Y-doped m-HfO2 (P21/c), 6.25 cat% Y, with 1.56% compensating O vacancies, no applied stress, one SQS realization with cell contents Hf30Y2O63 by DFT-PBEsol -> shortest edge of the pseudocubic cell 5.117 Å, middle edge of the pseudocubic cell 5.193 Å, longest edge of the pseudocubic cell 5.285 Å
Si(001) with an overlayer of HfO2, Hf atom (bonded to 5 O at 2.04 to 2.21 Å and 1 Si at 2.93 Å; 1.9 Å from the defect's centre; 2.5 Å into the amorphous HfO2 from the interface) at an O vacancy (charge 0; 0.9 Å into the amorphous HfO2 from the interface) in a stack by DFT-HSE06 (remark: one small model of the interface) -> intrinsic-atomic-orbital (IAO) charge of Hf (ground state) 1.49 e
gaseous SiF4(NMe3) by PBE0-D3(BJ) -> dipole moment 6.05 D, HOMO energy -9.01 eV, calculated HOMO-LUMO gap 8.57 eV, zero-point energy 360.3 kJ/mol, standard entropy at 298 K 402 J/(mol K), harmonic wavenumber of the strongest infrared band 946 cm-1
electron-induced ion-pair dissociation of gaseous Mo(CO)2(PF3) into CO⁺ and Mo(CO)(PF3)⁻ by B2GP-PLYP-D3(BJ)//ωB97X-D3(BJ) (remark: not checked against measurements) -> thermochemical threshold energy at 0 K 15.31 eV
metallic rhodium (space group Fm-3m), dissolved Li by PBEsol on r2SCAN geometries (remark: the same calculation in r2SCAN missed its lab check on differences between solutes) -> equilibrium activation energy of diffusion by vacancies, from its most stable site 3.94 eV
amorphous InGaZnO4 of low density (5.24 g/cm³), O atom (bonded to 2 In and 2 Zn; 3.16 Å from the defect) at an O vacancy (charge 0; the missing O was bonded to 2 Ga and 1 Zn; nearest metals Ga at 1.4 Å, Ga at 1.6 Å, Zn at 2.2 Å, Ga at 3.3 Å and In at 3.3 Å) by LAK on r2SCAN geometries (remark: such values missed their lab check; a learned potential made the glass) -> quadrupole coupling C_Q of ¹⁷O -1.45 MHz
adlayer of dmap on Si-terminated NiSi2(111), 1.54 nm² cell, dmap: 1-dimethylamino-2-propoxide by rev-vdW-DF2 -> work function (0.7 per nm²) 3.82 eV, mean Bader charge per adsorbate (0.7 per nm²) -0.78 e, work function (1.3 per nm²) 3.22 eV, mean Bader charge per adsorbate (1.3 per nm²) -0.80 e, work function (2.0 per nm²) 2.83 eV, mean Bader charge per adsorbate (2.0 per nm²) -0.81 e
isolated neutral Rb–Cs atom pair, ΔE = E_pair − ΣE_atom, lowest electronic state identified by scalar-relativistic PBE0 (remark: not checked against measurements) -> interaction energy (0.35 Å apart) 7983.7 eV, interaction energy (0.4 Å apart) 5474.8 eV, interaction energy (0.45 Å apart) 3900.5 eV, interaction energy (0.5 Å apart) 2888.7 eV, interaction energy (0.6 Å apart) 1688.9 eV, interaction energy (0.7 Å apart) 1008.9 eV
2×1 reconstruction of the clean Si(001) surface, reaction Si3H8(g) → SiH(SiH3)2* + H* (dissociative adsorption) at neighbouring atoms of two dimers in one row (bare Ge and bare Ge), 2.36 nm² supercell by r2SCAN+rVV10 -> zero-point correction to the activation barrier (from the adsorbed state) -0.09 eV, zero-point correction to the transition-state energy (relative to the separated reactants) -0.07 eV, zero-point correction to the adsorption energy before reaction 0.02 eV
Si(100)-(2×1) passivated with one F per dimer atom (two per dimer), etch step (*Ge)(*Si)(*SiF)SiF + HF(g) → (*Ge)(*Si)SiF2 + *SiHF (HF breaking the Si-Si dimer bond; Ge in place of one of the site's Si neighbours), 1.18 nm² supercell by transition-state theory on r2SCAN+rVV10 (remark: this method missed its lab check on barriers) -> log10 of the rate of crossing the barrier in s⁻¹ (from the gas at 1 Torr, per free site, 25 °C) -15.7, log10 of the rate of crossing the barrier in s⁻¹ (from the gas at 1 Torr, per free site, 250 °C) -7.6, log10 of the rate of crossing the barrier in s⁻¹ (from the gas at 1 Torr, per free site, 600 °C) -3.2, log10 of the rate constant of crossing the barrier in s⁻¹ (from the adsorbed state, 25 °C) -12.7, log10 of the rate constant of crossing the barrier in s⁻¹ (from the adsorbed state, 250 °C) -1.9, log10 of the rate constant of crossing the barrier in s⁻¹ (from the adsorbed state, 600 °C) 3.9
pristine TiN(100), Mo(C6H6)2 adsorbed on a full inhibitor layer of acetylacetone (enol) (bound by Hacac → C5H7O2* + ½ H2; 3.4 per nm²), less one molecule per cell,, in-plane cell area 1.78 nm², pressure of the gas 10 Pa by transition-state theory on optB88-vdW//r2SCAN+rVV10 (remark: not checked against measurements; a structure isn't fully relaxed; its electronic state is in doubt; with estimated vibrations) -> log10 of the equilibrium fractional coverage by the intact molecule, ignoring reactions (250 °C) -7.1
Li13Sn5 (space group P-3m1), r2SCAN-relaxed structure by r2SCAN + Boltzmann transport with a constant mean free path (remark: this method missed its lab check; so anisotropic that a polycrystal's value can lie far from the mean) -> ordinary weak-field Hall coefficient at 295 K (negative if electron-like) (field along a) 4.92 ×10⁻¹⁰ m³/C, ordinary weak-field Hall coefficient at 295 K (negative if electron-like) (field along c) 2.51 ×10⁻¹⁰ m³/C, ordinary weak-field Hall coefficient at 295 K (negative if electron-like) (averaged over directions) 4.12 ×10⁻¹⁰ m³/C
gaseous HfEtCl3, name: trichloro(ethyl)hafnium by ωB97X-D3(BJ) -> Hirshfeld charge on the Hf atom 0.68 e, Hirshfeld charge on the ethyl ligand -0.14 e, Hirshfeld charge on each Cl atom -0.18 e
the aqueous equilibrium [WO3(OH)]⁻ + C2H4O2 + H2O ⇌ [WO2(C2H3O2)(OH)2(H2O)]⁻, ligand, in any protonation state: acetate by LC-ωPBE-D3(BJ)/SMD//B3LYP-D4 with no outer waters (remark: not checked against measurements, and ωB97M-V/SMD's mean absolute error on binding constants is 8.1 log units) -> log10 of the equilibrium constant at 25 °C -1.0
a-Si3N4 surface bearing 4.3 NH2 groups and 4.3 NH groups per nm², reaction CF3COOH → O2CCF3* + H* (opening one of the surface's Si-N bonds), surface cell area 1.16 nm² by optB88-vdW//r2SCAN+rVV10 (remark: r2SCAN+rVV10 missed its lab check on barriers; its edge-sharing tetrahedra may be unusually reactive; one patch of a glass that a learned potential made; the slab has a lower form) -> activation barrier (from the adsorbed state) 0.03 eV, transition-state energy (relative to the separated reactants) -0.95 eV, largest barrier from a minimum on the path itself 0.47 eV
P4mm KNbO3(001) slab between two MoO2-terminated SrMoO3(001) electrodes held at the same potential, KO-terminated film of 17 cation planes, cubic perovskite SrMoO3 electrodes coherently strained to the film, sharp interfaces, monodomain by PBEsol on r2SCAN+rVV10 geometries (remark: the same calculation in r2SCAN+rVV10 missed its lab check; sensitive to the k-mesh; carriers spilled into the film in r2SCAN+rVV10, so barriers and fields reflect a pinned band edge, not the interface; includes any change in the interface's bonding) -> change in the electron barrier on polarization switching (pointing away from the electrode minus toward it) 0.41 eV